First-principles data

ordered Sc0.125Al0.875N (Cm, No. 8), scandium-site silver, ordered phase of the alloy, optimal growth conditions for incorporation, chemical potentials of 0 eV (Ag) and -3.33 eV (Sc) relative to their elemental references by r2SCAN with HSE06 band edges + a polaron self-interaction correction (remark: the host itself is unstable; the chemical potentials are unsure; not checked against measurements) => E_form at the VBM (q = -1) 6.91 eV, ΔHf (EF = E_VBM + Eg/2) 4.24 eV
zincite (ZnO), gold interstitial, growth conditions chosen to minimise the dopant's formation energy, Au chemical potential 0 eV referenced to the element by r2SCAN with HSE06 band edges (remark: a lower state may be missing; an unsure finite-size correction; not checked against measurements) => E_form at the VBM (q = +3) 2.58 eV
B20 RuSi, titanium interstitial, growth conditions chosen to minimise the dopant's formation energy, Ti chemical potential -1.73 eV referenced to the element by r2SCAN with HSE06 band edges (remark: an unsure finite-size correction; a lower state may be missing; the guest may have taken a host atom's site; not checked against measurements) => E_form at the VBM (q = +2) 5.23 eV, ΔHf (EF = E_VBM + Eg/2) 5.97 eV
zinc blende GaAs, potassium interstitial, growth conditions chosen to minimise the dopant's formation energy, K chemical potential -0.81 eV referenced to the element by r2SCAN with HSE06 band edges + a hydrogenic model with r2SCAN's band mass (remark: a lower state may be missing; not checked against measurements) => E_form at the VBM (q = 0) 3.93 eV
3C-SiC (F-43m), Sr on C's site, with the pure elements as reservoirs by hybrid DFT (HSE06) (remark: not checked against measurements) => E_form at the VBM (q = +4) 6.50 eV, E_form at the VBM (q = +3) 7.34 eV, E_form at the VBM (q = +1) 9.77 eV
2H-WS2 (P63/mmc), Cd on W's site, in the growth that favours it most, with chemical potentials relative to the elements of -1.57 eV for Cd and -2.74 eV for W by r2SCAN+rVV10 with HSE06 band edges (remark: not checked against measurements) => E_form at the VBM (q = 0) 4.56 eV, E_form at the VBM (q = -1) 4.96 eV, E_form at the VBM (q = -2) 6.05 eV, E_form at the VBM (q = -3) 7.83 eV, ΔHf (EF = E_VBM + Eg/2) 4.17 eV
α-quartz SiO2 (P3221), interstitial Ar, in the growth that favours it most, with chemical potentials relative to the elements of 0 eV for Ar by r2SCAN with HSE06 band edges (remark: a lower state may be missing; not checked against measurements) => E_form at the VBM (q = 0) 3.08 eV, ΔHf (EF = E_VBM + Eg/2) 3.08 eV
polar orthorhombic ZrO2, zirconium-site lithium, under the most favourable growth conditions for the dopant, Δμ_Li = -2.74 eV and Δμ_Zr = -8.99 eV relative to the elemental phases by r2SCAN with HSE06 band edges (remark: not checked against measurements) => E_form at the VBM (q = +1) 3.55 eV, E_form at the VBM (q = 0) 4.51 eV, E_form at the VBM (q = -1) 5.63 eV, E_form at the VBM (q = -2) 7.49 eV, E_form at the VBM (q = -3) 8.84 eV, ΔHf (EF = E_VBM + Eg/2) 0.59 eV
zinc blende Ge0.5Si0.5, germanium-site magnesium, under the most favourable growth conditions for the dopant, Δμ_Mg = -0.53 eV and Δμ_Ge = 0 eV relative to the elemental phases by r2SCAN with HSE06 band edges (remark: not checked against measurements) => E_form at the VBM (q = 0) 3.08 eV, E_form at the VBM (q = -1) 3.50 eV, E_form at the VBM (q = -2) 4.26 eV, ΔHf (EF = E_VBM + Eg/2) 2.95 eV
diamond-cubic Ge, titanium substitutional, under the most favourable growth conditions for the dopant, Δμ_Ti = -1.34 eV and Δμ_Ge = 0 eV relative to the elemental phases by r2SCAN with HSE06 band edges (remark: an unsure finite-size correction; not checked against measurements) => E_form at the VBM (q = +2) 3.54 eV, E_form at the VBM (q = 0) 2.74 eV, E_form at the VBM (q = -1) 3.79 eV, E_form at the VBM (q = -2) 4.61 eV, E_form at the VBM (q = -3) 6.00 eV, ΔHf (EF = E_VBM + Eg/2) 2.74 eV
Cu2O (Pn-3m), N on O's site, in the growth that favours it most, with chemical potentials relative to the elements of -1.03 eV for N and -1.57 eV for O by r2SCAN with HSE06 band edges (remark: not checked against measurements) => E_form at the VBM (q = 0) 2.98 eV, E_form at the VBM (q = -1) 3.22 eV, ΔHf (EF = E_VBM + Eg/2) 2.21 eV
Dy2O3 (Ia-3, No. 206), aluminum interstitial, growth conditions chosen to minimise the dopant's formation energy, Al chemical potential -0.28 eV referenced to the element by r2SCAN with HSE06 band edges (remark: a lower state may be missing; an unsure finite-size correction; the guest's 4f shell is frozen; not checked against measurements) => E_form at the VBM (q = +3) -8.66 eV, ΔHf (EF = E_VBM + Eg/2) -0.48 eV
HfZrO4 (P-1), interstitial P, an ordered alloy, in the growth that favours it most, with chemical potentials relative to the elements of 0 eV for P by r2SCAN with HSE06 band edges (remark: a lower state may be missing; an unsure finite-size correction; not checked against measurements) => E_form at the VBM (q = +5) -9.60 eV, E_form at the VBM (q = +4) -6.92 eV
3R-InSe, silicon interstitial, growth conditions chosen to minimise the dopant's formation energy, Si chemical potential 0 eV referenced to the element by r2SCAN+rVV10 with HSE06 band edges (remark: a lower state may be missing; not checked against measurements) => E_form at the VBM (q = +2) 1.54 eV, E_form at the VBM (q = 0) 2.91 eV, E_form at the VBM (q = -1) 4.08 eV, E_form at the VBM (q = -2) 5.37 eV, ΔHf (EF = E_VBM + Eg/2) 2.70 eV
trigonal YOF, fluorine-site boron, under the most favourable growth conditions for the dopant, Δμ_B = -0.64 eV and Δμ_F = -5.94 eV relative to the elemental phases by r2SCAN with HSE06 band edges (remark: not checked against measurements) => E_form at the VBM (q = +3) -7.32 eV, E_form at the VBM (q = +2) -3.61 eV, E_form at the VBM (q = +1) 0.65 eV, E_form at the VBM (q = 0) 5.33 eV, E_form at the VBM (q = -1) 10.75 eV, E_form at the VBM (q = -2) 15.56 eV
alpha-Si3N4 (P31c), Zn on Si's site, on the 6c site with 4 N neighbours at a mean 1.73 Å, in the growth that favours it most, with chemical potentials relative to the elements of -0.2 eV for Zn and -1.6 eV for Si by r2SCAN with HSE06 band edges + a polaron self-interaction correction (remark: not checked against measurements) => E_form at the VBM (q = -1) 6.08 eV
zinc blende InSb (F-43m, No. 216), boron interstitial, growth conditions chosen to minimise the dopant's formation energy, B chemical potential 0 eV referenced to the element by r2SCAN+rVV10 with HSE06 band edges + a hydrogenic model with r2SCAN's band mass (remark: an unsure finite-size correction; a lower state may be missing; not checked against measurements) => E_form at the VBM (q = 0) 3.54 eV
rutile TiO2 (P42/mnm), F on O's site, in the growth that favours it most, with chemical potentials relative to the elements of -4.1 eV for F and -3.71 eV for O by r2SCAN with HSE06 band edges + a polaron self-interaction correction (remark: not checked against measurements) => E_form at the VBM (q = 0) 0.12 eV
rutile SnO2 (P4_2/mnm, No. 136), chlorine interstitial, growth conditions chosen to minimise the dopant's formation energy, Cl chemical potential -1.2 eV referenced to the element by r2SCAN with HSE06 band edges (remark: a lower state may be missing; an unsure finite-size correction; not checked against measurements) => E_form at the VBM (q = +3) 2.92 eV
zinc blende BN, phosphorus interstitial, atoms exchanged with reservoirs of the pure elements by hybrid DFT (HSE06) (remark: a lower state may be missing; not checked against measurements) => E_form at the VBM (q = -1) 21.61 eV
ZnTe (F-43m), H on Te's site, in the growth that favours it most, with chemical potentials relative to the elements of -0.71 eV for H and -1.07 eV for Te by r2SCAN+rVV10 with HSE06 band edges (remark: an unsure finite-size correction; not checked against measurements) => E_form at the VBM (q = -3) 8.38 eV
C (Fd-3m), Ca on C's site, with the pure elements as reservoirs by hybrid DFT (HSE06) (remark: not converged with the cell's size; not checked against measurements) => E_form at the VBM (q = -2) 22.94 eV
zinc blende ZnSe, magnesium interstitial, growth conditions chosen to minimise the dopant's formation energy, Mg chemical potential -1.24 eV referenced to the element by r2SCAN with HSE06 band edges (remark: a lower state may be missing; not checked against measurements) => E_form at the VBM (q = +2) -0.87 eV, ΔHf (EF = E_VBM + Eg/2) 1.55 eV
cristobalite-like GeSe2 (I-42d, No. 122), oxygen interstitial, growth conditions chosen to minimise the dopant's formation energy, O chemical potential -2.4 eV referenced to the element by r2SCAN+rVV10 with HSE06 band edges (remark: a lower state may be missing; not checked against measurements) => E_form at the VBM (q = +2) 0.90 eV, E_form at the VBM (q = +1) 1.33 eV, E_form at the VBM (q = -1) 3.83 eV, E_form at the VBM (q = -2) 5.45 eV
beta-Ga2O3 (C2/m), interstitial Co, in the growth that favours it most, with chemical potentials relative to the elements of 0 eV for Co by r2SCAN with HSE06 band edges (remark: a lower state may be missing; not checked against measurements) => E_form at the VBM (q = +2) -2.72 eV, E_form at the VBM (q = +1) 0.17 eV, E_form at the VBM (q = 0) 4.15 eV, E_form at the VBM (q = -1) 8.79 eV, ΔHf (EF = E_VBM + Eg/2) 1.48 eV
MgO (Fm-3m, No. 225), oxygen-site nitrogen, under the most favourable growth conditions for the dopant, Δμ_N = -1.03 eV and Δμ_O = -5.1 eV relative to the elemental phases by r2SCAN with HSE06 band edges (remark: not checked against measurements) => E_form at the VBM (q = +2) 0.38 eV, E_form at the VBM (q = +1) 0.75 eV, E_form at the VBM (q = 0) 1.99 eV, E_form at the VBM (q = -1) 4.62 eV, ΔHf (EF = E_VBM + Eg/2) 1.35 eV
tetragonal GeO2, phosphorus interstitial, with Δμ_P = 0 eV relative to the elemental phase by r2SCAN with HSE06 band edges + a hydrogenic model with r2SCAN's band mass (remark: a lower state may be missing; not checked against measurements) => E_form at the VBM (q = +2) 0.05 eV, E_form at the VBM (q = +1) 3.72 eV, E_form at the VBM (q = 0) 7.45 eV
WO3 (P21/c), interstitial Na, in the growth that favours it most, with chemical potentials relative to the elements of -2.71 eV for Na by r2SCAN with HSE06 band edges + a hydrogenic model with r2SCAN's band mass (remark: a lower state may be missing; not checked against measurements) => E_form at the VBM (q = 0) 0.47 eV
ordered Ga0.125Al0.875N (Cm, No. 8), gallium-site arsenic, ordered phase of the alloy, optimal growth conditions for incorporation, chemical potentials of -0.64 eV (As) and -0.27 eV (Ga) relative to their elemental references by r2SCAN with HSE06 band edges (remark: an unsure finite-size correction; not checked against measurements) => E_form at the VBM (q = -3) 19.96 eV, E_form at the VBM (q = -4) 25.47 eV
zircon-type HfSiO4, oxygen-site phosphorus, under the most favourable growth conditions for the dopant, Δμ_P = 0 eV and Δμ_O = -4.3 eV relative to the elemental phases by r2SCAN with HSE06 band edges (remark: an unsure finite-size correction; not checked against measurements) => E_form at the VBM (q = +5) -9.58 eV, E_form at the VBM (q = +4) -6.48 eV, E_form at the VBM (q = +3) -4.09 eV
zinc blende GaSb, oxygen interstitial, growth conditions chosen to minimise the dopant's formation energy, O chemical potential -3.3 eV referenced to the element by r2SCAN+rVV10 with HSE06 band edges (remark: an unsure finite-size correction; a lower state may be missing; not checked against measurements) => E_form at the VBM (q = 0) 2.07 eV, E_form at the VBM (q = -2) 4.21 eV, ΔHf (EF = E_VBM + Eg/2) 2.07 eV
As2Se3 (C2/m, No. 12), arsenic-site magnesium, 4i site, CN = 6 (Se), d_avg = 2.68 Å, optimal growth limit for incorporation, with μ_Mg − μ_Mg(elemental) = -2.88 eV and μ_As − μ_As(elemental) = -0.2 eV by r2SCAN+rVV10 with HSE06 band edges (remark: not checked against measurements) => E_form at the VBM (q = +1) 0.87 eV, E_form at the VBM (q = -1) 0.54 eV, ΔHf (EF = E_VBM + Eg/2) 0.01 eV